With r²SCAN+rVV10, we obtain for Ge₃Se₂S [Amm2] (+0.8% biaxial strain in the (001) plane) a d_max from Se to its first coordination shell of 2.762 Å and a strain component in the direction normal to (001) of -0.535 %. Calculations on V₂SSe₃ [Pmn2₁] (+1.5% biaxial strain in the (001) plane) with r²SCAN+rVV10 yield a d_max from Se to its first coordination shell of 2.611 Å and a strain component in the direction normal to (001) of -1.276 %. Calculations on W₄S₃Se₅ [Pm] (-0.8% biaxial strain in the (001) plane) with r²SCAN+D3(BJ) yield a d_max from Se to its first coordination shell of 2.526 Å and a strain component in the direction normal to (001) of 0.329 %. Calculations on Cu₂ZnSnSe₂Te₂ [C2] (+0.75% uniaxial strain along [001]) with DFT-r2SCAN yield a d_max from Se to its first coordination shell of 2.613 Å and an average lateral strain of -0.282 %. With HSE06+D3, we obtain for SeOH₂ [Pca2₁] (at 4.5 GPa) a d_max from Se to its first coordination shell of 1.481 Å and a ΔV/V of -22.32 %. Calculations on SrSn₂Se₃ [Immm] (+2.4% uniaxial strain along [010]) with DFT-HSE06 yield a d_max from Se to its first coordination shell of 3.125 Å and an average lateral strain of -0.240 %. Calculations on LaSc3As4Se4 [Pm] (+2.25% biaxial strain in the (010) plane) with DFT-HSE06 yield a d_max from Se to its first coordination shell of 3.473 Å and a strain component in the direction normal to (010) of -1.433 %. Calculations on CdZn₄Se₃Te₂ [Cm] (+0.8% biaxial strain in the (001) plane) with DFT-HSE06 yield a d_max from Se to its first coordination shell of 2.645 Å and a strain component in the direction normal to (001) of -0.790 %. With r²SCAN+D3(BJ), we obtain for HfSn₄S₈Se₂ [C2/m] (+3% biaxial strain in the (001) plane) a d_max from Se to its first coordination shell of 2.693 Å and a strain component in the direction normal to (001) of -3.072 %. With r²SCAN+rVV10, we obtain for Sn₄S₃Se [Amm2] (at 6 GPa) a d_max from Se to its first coordination shell of 2.880 Å and a ΔV/V of -10.76 %. Calculations on LuSe5 [Cmcm] (at 1.5 GPa) with r²SCAN+D3(BJ) yield a d_max from Se to its first coordination shell of 2.989 Å and a ΔV/V of -5.033 %. With DFT-PBEsol, we obtain for Sn₂Te₂Se [Cmc2₁] (-2.25% uniaxial strain along [100]) a d_max from Se to its first coordination shell of 3.007 Å and an average lateral strain of 0.874 %. Calculations on In₂Se [Pnnm] (at 2 GPa) with DFT-r2SCAN yield a d_max from Se to its first coordination shell of 3.134 Å and a ΔV/V of -5.504 %.